Computed values

With rev-vdW-DF2, we obtain for SnZnTe2 (R3m, No. 160) a cell volume per atom of 33.2 A^3/atom.
With DFT-LDA, we obtain for MgZnO2 (P-6m2, No. 187) a calculated Eg of 1.14 eV. Experiment gives Mg0.5Zn0.5O (alloy) a band gap of 4.5 eV (film).
Calculations on WTeMoO9 (P-3m1) (P-3m1 order with 0% unlike pairs) with GGA-PBEsol yield a cell volume per atom of 13.5 A^3/atom.
With MACE-MPA-0 (machine-learned potential), we obtain for Ta3NbN4 (P3m1, No. 156) a Voigt–Reuss–Hill shear modulus of 35.90 GPa, an E_Hill of 102.3 GPa, an elastic stiffness constant C11 of 264.9 GPa, an elastic stiffness constant C12 of 194.1 GPa, an elastic stiffness constant C13 of 211.8 GPa and an elastic stiffness constant C33 of 283.4 GPa.